Computed values

formula & case & functional & remark & result \\
\hline
the reaction Hf(Cp)* → Hf(cyclo[CCHCHCHCH])* + H* on Hf/N-terminated HfN(100) & - & rev-vdW-DF2 & this method puts whole depositions too far uphill & reaction energy for separately adsorbed reactants and products -0.05 eV \\
hydroxyl-covered monoclinic ZrO$_2$(001) bearing 7.5 μ-OH per nm² & etch step HBr(g) → Br (on 1 Zr) + H (on 1 O) (HBr splitting its H-Br bond, starting over Zr and O), simulation cell of 1.07 nm² & RPBE//r2SCAN+rVV10 & not checked against measurements & energy of the product state with respect to the non-interacting reactants -0.68 eV \\
organosilicate glass (SiCOH) with one methyl group to three Si (modelled as Si30C10O55H30) & reaction Si-O + HBr → Si-Br + H-O of one molecule with one Si-O bond, mean over 3 typical bonds & r2SCAN+rVV10 & this method missed its lab check on reaction energies; the glass is a bond-switching model; at some sites the attacked bond doesn't fully break & net reaction energy E$_{rxn}$ (reference: molecule in vacuum and empty glass matrix, negative values favorable) 1.20 eV \\
the reaction O3* → O2* + O* on Ir(111) precovered with 7.8 CO per nm² & 1.03 nm² cell & rev-vdW-DF2 & not checked against measurements; the layer rearranges into a higher form than its reference, and a lower one may exist; an adsorbed state may be short-lived; it may split as it lands & reaction energy for separately adsorbed reactants and products -2.05 eV \\
NiCl$_2$(10$\bar{1}$4) slab & ligand transfer Cl* + Sn(acac)2 → acac* + SnCl(acac), which hands acac to a top Ni atom (originally bonded to 5 Cl), surface area of 1.44 nm² per cell & RPBE//r2SCAN+rVV10 & not checked against measurements & E$_{rxn}$, isolated reactants to isolated products 0.04 eV \\
loss of one H atom from adsorbed CHCHCH to the Rh(100) surface, leaving CHCHC* and H* & - & r2SCAN+rVV10//rev-vdW-DF2 & not checked against measurements & reaction energy for separately adsorbed reactants and products 0.18 eV \\
the reaction Al(CH3CH(CH2)CH3)3Cl* → Al(CH3CH(CH2)CH3)3* + Cl* on Al/Cu-terminated η2-CuAl(001) (axes b < c < a) & - & r2SCAN+rVV10//rev-vdW-DF2 & this method puts whole depositions too far uphill; a pose with a barely broken bond is lower & reaction energy for separately adsorbed reactants and products -0.08 eV \\
decomposition of Mo(C$_6$H$_6$)$_2$* to Mo(C$_6$H$_6$)* + C$_6$H$_6$* on the Si-terminated (10$\bar{1}$1) facet of hexagonal-phase MoSi$_2$ & - & r2SCAN+rVV10//rev-vdW-DF2 & this method puts whole depositions too far uphill & reaction energy for separately adsorbed reactants and products -2.22 eV \\